Computed values

Task: estimate the HSE06+D3 result for HeHg3 (P63/mmc).
Answer: mean atomic volume 23.2 Å^3/atom

Q: What does DFT-PBE give for AlB2-type BeB2?
A: The ρ is 2.38 g/cc, the cohesive energy is 5.29 eV atom⁻¹ and the total density of states (TDOS) at EF is 0.16 per eV per atom.
In the lab, BeB2 (phase not stated) shows a density of 2.42 g/cm³ (theoretical density).

Task: estimate the DFT (r2SCAN) result for K2ZrSiO5 (P6_3/mmc).
Answer: formation energy from the elements -2.98 eV atom⁻¹

Task: estimate the DFT (r2SCAN) result for AlGe2O5(OH) (P-1).
Answer: net magnetic moment μ 0.00 Bohr magnetons per atom

Task: estimate the DFT (r2SCAN) result for VP4 (C2/c).
Answer: calculated E_gap 0.29 eV

Q: What does DFT (r2SCAN) give for Sc4Ni7Si6 (Im-3m)?
A: The shear modulus G is 79.7 GPa and the elastic modulus (E) is 202 GPa.

Task: estimate the DFT-PBE result for Ba(OCN)2 (P21/m).
Answer: ρ 3.15 g/cc, ΔE vs. competing phases 88 meV atom⁻¹ and cohesive energy 6.08 eV atom⁻¹

Task: estimate the hybrid DFT (HSE06) result for CsBiHgTe3 (Cmcm).
Answer: calculated Eg (direct) 1.15 eV

Q: What does DFT (r2SCAN) give for Y2CuGa (Amm2)?
A: The ρ is 5.69 g/cc, the ΔE vs. competing phases is 44 meV atom⁻¹, the cohesive energy is 4.20 eV atom⁻¹ and the total density of states (TDOS) at EF is 0.77 per eV per atom.

Task: estimate the DFT-PBE result for HfGa4 (P4/mmm).
Answer: K0 84 GPa

Q: What does DFT (r2SCAN) give for LaPtSb (F-43m) (spin-restricted)?
A: The formation energy from the elements is -1.30 eV atom⁻¹.

Task: estimate the DFT (r2SCAN) result for RbFeF3 (Pm-3m).
Answer: net magnetic moment μ 0.00 Bohr magnetons per atom
Measurements on RbFeF3 (phase not stated) find a saturation moment per atom of 0.103 μB (1.46 K, weak spontaneous moment).

Task: estimate the DFT (r2SCAN) result for HfOsB2 (Pnma).
Answer: formation energy from the elements -0.72 eV atom⁻¹

Task: estimate the PBEsol+DMFT at 600 K, paramagnetic result for Li3CrF6 (P-4n2).
Answer: maximum root-mean-square z component of the instantaneous local moment in DMFT 3.02 Bohr magnetons, largest long-lived local moment along one axis in paramagnetic DMFT 2.9 Bohr magnetons and DMFT band gap in the paramagnetic phase 5.1 eV

Task: estimate the r²SCAN+U result for MnFe2TcO6 (R32).
Answer: mean atomic volume 10.7 Å^3/atom

Q: What does hybrid DFT (HSE06) give for NaAuTe (Cmcm)?
A: The calculated E_gap is 2.26 eV.

Q: What does DFT (r2SCAN) give for RbPO3 (Pnma)?
A: The electronic dielectric permittivity εel (r2SCAN meta-GGA) is 2.22.

Q: What does DFT (r2SCAN) give for Y2Ni2In (Immm)?
A: The shear modulus G is 34 GPa and the elastic modulus (E) is 91 GPa.

Q: What does DFT (r2SCAN) give for LiMnP (Imma)?
A: The formation energy from the elements is -0.75 eV atom⁻¹.

Q: What does r²SCAN+U give for MnSi(BO3)2 (R-3)?
A: The K0 is 180 GPa.

Task: estimate the r²SCAN+U+rVV10 result for Na3MnThCl9 (R-3) (remark: the magnetic order is undecided).
Answer: net magnetic moment μ 0.36 Bohr magnetons per atom

Q: What does DFT (r2SCAN) give for La2MnGe6 (Amm2)?
A: The net magnetic moment μ is 0.00 Bohr magnetons per atom.

Task: estimate the DFT (r2SCAN) result for BaMo6S8 (R-3).
Answer: net magnetic moment μ 0.13 Bohr magnetons per atom

Task: estimate the DFT (r2SCAN) result for CsCr5Te4Se4 (C2/m).
Answer: formation energy from the elements -0.75 eV atom⁻¹

Q: What does DFT (r2SCAN) give for BeWO4 (F-43m)?
A: The ρ is 3.58 g/cc, the ΔE vs. competing phases is 45 meV atom⁻¹ and the cohesive energy is 6.34 eV atom⁻¹.

Q: What does DFT (r2SCAN) give for Cs2MnS2 (Ibam)?
A: The ρ is 3.88 g/cc, the ΔE vs. competing phases is -41 meV atom⁻¹ and the cohesive energy is 3.44 eV atom⁻¹.

Task: estimate the r²SCAN+rVV10 result for Rb5K2Te3 (I4/mmm).
Answer: net magnetic moment μ 0.00 Bohr magnetons per atom

Task: estimate the DFT (r2SCAN) result for Rh2F13 (P-1).
Answer: highest magnetic moment on any atom 1.31 Bohr magnetons, magnetisation μ0M 0.00 T and magnetic energy difference ΔE = E_other − EFM (lowest-energy other order) -6 meV per magnetic atom

Q: What does DFT-PBE give for Lu2Ge3O6N2 (C2/m)?
A: The calculated E_gap is 2.42 eV.

Task: estimate the r²SCAN+D4 result for BiBr3 (P6_3/mmc).
Answer: formation energy from the elements -0.69 eV atom⁻¹
Experiment gives BiBr3 (P21/c) a formation enthalpy of -66 kcal/mol, or -0.716 eV/atom (298 K).

Q: What does DFT (r2SCAN) give for ScPt4Al (I4/mmm)?
A: The K0 is 207 GPa.

Q: What does DFT (r2SCAN) give for rock salt LiBr (spin-restricted)?
A: The formation energy from the elements is -1.74 eV atom⁻¹.
Experiment gives LiBr (NaCl type, Fm-3m) a formation enthalpy of -83.9 kcal/mol (298 K).